DFT results

1. rhombohedral Ti2V11 (R-3m), neutral vanadium-site vacancy (v_V) (6-fold site), V-rich environment, 52 atoms per supercell: PET-OMAD-S (machine-learned potential) defect formation energy 0.85 eV
2. La3Rh2In3 (C2/m), (010) surface, 7.2 Å film: r2SCAN surface energy σ 1.14 J/m²
3. monoclinic H4CoO2Br2 (C2/m), neutral O self-interstitial (O_i), simulation box of 27 atoms: PBEsol calculated largest eigenvalue gap in the neighborhood of the Fermi level 0.374 eV, calculated HOMO-LUMO gap 0.180 eV
4. TiSi2C3 (P3m1), (11-20) surface, 6.3 Å film: r2SCAN calculated band gap Eg 0.91 eV
5. rhombohedral Sc2AuAl3 (R-3m), Ag on the Au site (Ag_Au), site fraction 1/8: TASK DOS within ~0.4 eV of EF 0.590 states/eV per atom
6. monoclinic Mg3Y2Si3N8 (Pm), neutral Si-site vacancy (V_Si) (site 2 of 2), 32-atom supercell, referenced to the pure elements: r²SCAN+D3(BJ) (remark: doubtful: it includes the strain energy of another functional's geometry) defect formation energy 11.10 eV
7. (100) monoclinic Fe8Al2Si surface (C2/m), 10.0-Å-thick slab: PBEsol surface energy σ 2.67 J/m²
8. trigonal TaNbN2 (P3m1): HSE12s DOS within ~0.4 eV of EF 0.145 states/eV per atom
9. IrCoNi2Al4 (I4mm), neutral Al-on-Ir antisite, 32-atom cell: HSE12s DOS within ~0.4 eV of EF 0.305 states/eV per atom
10. tetragonal RuIr8 (I4/mmm): HISS DOS within ~0.2 eV of EF 0.576 states/eV per atom
11. (110) orthorhombic MgNi2H3 surface (Cmce), 4.0-Å-thick slab: PET-OMat-S (machine-learned potential) surface energy σ 0.81 J/m²
12. hexagonal V2IrC (P63/mmc): PET-OMat-S (machine-learned potential) (remark: without LO-TO splitting) highest optical phonon frequency at Γ 722 cm-1
13. monoclinic CrAsS4 (C2/m): r²SCAN+rVV10 magnetic moment per atom 0.50 μB/atom
14. monoclinic Ti4CoAl3 (Cm), Pt on the Co site (Pt_Co), site fraction 1/5: HSE06 DOS within ~0.4 eV of EF 0.541 states/eV per atom
15. Ti2NbMo3 (Amm2): LDA (remark: doubtful: it includes the strain energy of another functional's geometry) ΔEf -0.12 eV/atom
16. orthorhombic RbKNaLiTe2 (Pmm2): PET-OMat-S (machine-learned potential) volume 34.7 Å³ per atom
17. monoclinic HfS3 (P21/m), Co on the Hf site (Co_Hf), site fraction 1/8: CAM-B3LYP calculated HOMO-LUMO gap 2.656 eV, net spin magnetisation per cell 1 Bohr magnetons, largest atomic spin magnetic moment 2.227 Bohr magnetons
18. orthorhombic Ba5GaSi2 (Fmmm), K on the Ba site (K_Ba) (13-fold site), site fraction 1/20: HSE06 substitutional energy 0.99 eV
19. orthorhombic Hf3TiNi2Si4 (Amm2): r2SCAN ΔEf -0.78 eV/atom
20. orthorhombic Ga7PAs2Sb4 (Imm2): PBEsol+D3(BJ) calculated HOMO-LUMO gap 0.053 eV
21. cubic Ba4Pd3 (I-43d), neutral Ba-site vacancy (V_Ba), Ba-rich environment, 28 atoms per supercell: HSE06 (remark: doubtful: it includes the strain energy of another functional's geometry) defect formation energy 1.47 eV
22. MgLaAgIn (F-43m): HSE06 calculated band gap Eg 0.00 eV
23. (10-10) hexagonal YPt2Ga surface (P63/mmc), 11.3-Å-thick slab: r2SCAN surface energy σ 1.84 J/m²
24. OsTe2 (Pnnm), (010) surface, 6.4 Å film: r²SCAN+rVV10 IP 5.00 eV